Computed values

| compound | system | method | remark | result |
|---|---|---|---|---|
| amorphous In$_{2}$O$_{3}$ | In atom (bonded to 6 O; 3.40 Å from the defect) at an O vacancy holding two H (charge +2; as one H on metal and a hydroxyl; the missing O was bonded to 4 In; nearest metals In at 2.0 Å, In at 2.3 Å, In at 2.4 Å, In at 3.0 Å and In at 3.7 Å) | r2SCAN | not checked against measurements; a learned potential made the glass; without the cell's charged background, about 0.2 eV higher per unit of positive charge; with the core hole its sign may differ | In 1s XPS binding energy shift (initial-state approximation) referenced to the mean of all In sites in the defect-free film -0.43 eV; change in the atom's initial-state In 1s binding energy on introducing the defect -0.02 eV |
| amorphous oxide with a metal composition of In:Ga:Zn = 2:1:1 | In atom (bonded to 6 O; 3.60 Å from the defect) at interstitial H (charge -1; as H on metal; nearest metals Ga at 1.6 Å, Zn at 2.4 Å, In at 2.7 Å, In at 3.3 Å and In at 3.3 Å) | r2SCAN | not checked against measurements; a learned potential made the glass; usually not the lowest form at this charge; without the cell's charged background, about 0.2 eV higher per unit of positive charge; with the core hole its sign may differ | In 1s XPS binding energy shift (initial-state approximation) referenced to the mean of all In sites in the defect-free film -0.26 eV; change in the atom's initial-state In 1s binding energy on introducing the defect -0.38 eV |
| amorphous InGaZnO4 of low density (5.24 g/cm³) | In atom (bonded to 5 O; 3.00 Å from the defect) at an O vacancy holding two H (charge 0; as two H on metals; the missing O was bonded to 2 Ga and 1 Zn; nearest metals Zn at 1.7 Å, Ga at 2.0 Å, Ga at 2.7 Å, Zn at 2.8 Å and Zn at 3.5 Å) | r2SCAN | not checked against measurements; a learned potential made the glass; includes a lasting rearrangement of the glass; with the core hole its sign may differ | In 1s XPS binding energy shift (initial-state approximation) referenced to the mean of all In sites in the defect-free film 0.35 eV; change in the atom's initial-state In 1s binding energy on introducing the defect 0.00 eV |
| amorphous oxide with a metal composition of In:Ga:Zn = 4:1:1 | In atom (bonded to 5 O; 3.62 Å from the defect) at an O vacancy holding two H (charge 0; as two H on metals; the missing O was bonded to 3 In and 1 Zn; nearest metals In at 2.1 Å, In at 2.1 Å, In at 2.1 Å, In at 3.3 Å and In at 3.8 Å) | r2SCAN | not checked against measurements; a learned potential made the glass; includes a lasting rearrangement of the glass; with the core hole its sign may differ | In 1s XPS binding energy shift (initial-state approximation) referenced to the mean of all In sites in the defect-free film -0.18 eV; change in the atom's initial-state In 1s binding energy on introducing the defect 0.23 eV |
| amorphous oxide with a metal composition of In:Ga:Zn = 4:2:3 | In atom (neighbours O at 2.08, 2.13, 2.14, 2.16 and 2.18 Å; nearest metal In at 3.24 Å; 2.47 Å from the defect) at an O vacancy (charge +2; the missing O was bonded to 1 In, 1 Ga and 2 Zn; nearest metals Zn at 2.1 Å, In at 2.5 Å, Ga at 2.6 Å, Zn at 2.7 Å and Zn at 3.5 Å) | r2SCAN | not checked against measurements; a learned potential made the glass; includes a lasting rearrangement of the glass; without the cell's charged background, about 0.2 eV higher per unit of positive charge; with the core hole its sign may differ | In 1s XPS binding energy shift (initial-state approximation) referenced to the mean of all In sites in the defect-free film 0.35 eV; change in the atom's initial-state In 1s binding energy on introducing the defect 0.42 eV |
| amorphous oxide with a metal composition of In:Ga:Zn = 5:1:6 | In atom (neighbours O at 2.05, 2.07, 2.16, 2.19 and 2.22 Å; nearest metal In at 3.14 Å), defect-free, melt-quenched sample 2 | r2SCAN | not checked against measurements; a learned potential made the glass | In 1s XPS binding energy shift (initial-state approximation) referenced to the mean of all In sites in the defect-free film 0.15 eV |
| a-In-Ga-O (cation ratio In:Ga = 3:1) | In atom (bonded to 5 O and 1 H; to 6 O without the defect; 2.27 Å from the defect) at interstitial H (charge -1; as H on metal; nearest metals Ga at 1.5 Å, In at 2.3 Å, In at 2.5 Å, In at 3.3 Å and Ga at 3.4 Å) | r2SCAN | not checked against measurements; a learned potential made the glass; usually not the lowest form at this charge; includes a lasting rearrangement of the glass; without the cell's charged background, about 0.2 eV higher per unit of positive charge; with the core hole its sign may differ | In 1s XPS binding energy shift (initial-state approximation) referenced to the mean of all In sites in the defect-free film 0.11 eV; change in the atom's initial-state In 1s binding energy on introducing the defect -0.09 eV |
| a-In-Ga-O (cation ratio In:Ga = 2:1) | In atom (bonded to 5 O; to 4 O without the defect; 3.46 Å from the defect) at interstitial H (charge -1; as H on metal; nearest metals In at 1.9 Å, In at 2.0 Å, In at 2.4 Å, Ga at 2.7 Å and Ga at 3.2 Å) | r2SCAN | not checked against measurements; a learned potential made the glass; usually not the lowest form at this charge; without the cell's charged background, about 0.2 eV higher per unit of positive charge; with the core hole its sign may differ | In 1s XPS binding energy shift (initial-state approximation) referenced to the mean of all In sites in the defect-free film -0.13 eV; change in the atom's initial-state In 1s binding energy on introducing the defect -0.27 eV |